{"formula": "H2Mg2O3", "sg": "P-3m1, #164", "xc": "rev-vdW-DF2", "shear modulus (Hill average) [GPa]": 38.72, "Young's modulus (Hill average) [GPa]": 96.77, "elastic constant C11 [GPa]": 207.0, "elastic constant C12 [GPa]": 58.91, "elastic constant C13 [GPa]": 8.30}
{"formula": "ZrFe2Ge", "sg": "Fm-3m, #225", "xc": "SevenNet-0 (machine-learned potential)", "shear modulus (Hill average) [GPa]": 27.54, "Young's modulus (Hill average) [GPa]": 78.52, "elastic constant C11 [GPa]": 203.7, "elastic constant C12 [GPa]": 162.4, "elastic constant C44 [GPa]": 33.40, "Poisson's ratio (Hill average)": 0.426}
{"formula": "SmCoGa", "sg": "P4/nmm, #129", "xc": "PET-OMat-S (machine-learned potential)", "shear modulus (Hill average) [GPa]": 24.97, "Young's modulus (Hill average) [GPa]": 65.13, "elastic constant C11 [GPa]": 119.1, "elastic constant C12 [GPa]": 36.19, "elastic constant C13 [GPa]": 36.89, "elastic constant C33 [GPa]": 63.23}
{"formula": "MnPt4Ni5", "sg": "P4/m", "xc": "SevenNet-0 (machine-learned potential)", "shear modulus (Hill average) [GPa]": 64.03, "Young's modulus (Hill average) [GPa]": 173.2, "elastic constant C11 [GPa]": 260.3, "elastic constant C12 [GPa]": 144.4, "elastic constant C13 [GPa]": 170.5, "elastic constant C33 [GPa]": 277.2}
{"formula": "Al3S2", "sg": "R-3m, #166", "xc": "MACE-MPA-0 (machine-learned potential)", "shear modulus (Hill average) [GPa]": 30.81, "Young's modulus (Hill average) [GPa]": 73.63, "elastic constant C11 [GPa]": 97.72, "elastic constant C12 [GPa]": 16.57, "elastic constant C13 [GPa]": 13.30, "elastic constant C33 [GPa]": 81.82}
{"formula": "Hf3Zr3Ge2Si", "sg": "P-62m, #189", "xc": "PET-OMat-S (machine-learned potential)", "shear modulus (Hill average) [GPa]": 57.21, "Young's modulus (Hill average) [GPa]": 148.9, "elastic constant C11 [GPa]": 198.4, "elastic constant C12 [GPa]": 90.98, "elastic constant C13 [GPa]": 96.52, "elastic constant C33 [GPa]": 164.5}
{"formula": "Ga4Al3As7", "sg": "C2", "case": "C2 order with 62% unlike pairs", "xc": "GFN1-xTB (tight binding)", "shear modulus (Hill average) [GPa]": 29.00, "Young's modulus (Hill average) [GPa]": 75.10, "Poisson's ratio (Hill average)": 0.295, "Vickers hardness (empirical estimate) [GPa]": 4.379, "longitudinal speed of sound in a polycrystal [km/s]": 4.673, "transverse speed of sound in a polycrystal [km/s]": 2.520}
{"formula": "HoNi3B2", "sg": "P6/mmm, #191", "xc": "MACE-MPA-0 (machine-learned potential)", "remark": "not the ground state", "shear modulus (Hill average) [GPa]": 105.4, "Young's modulus (Hill average) [GPa]": 268.1, "elastic constant C11 [GPa]": 342.1, "elastic constant C12 [GPa]": 92.24, "elastic constant C13 [GPa]": 141.8, "elastic constant C33 [GPa]": 325.7}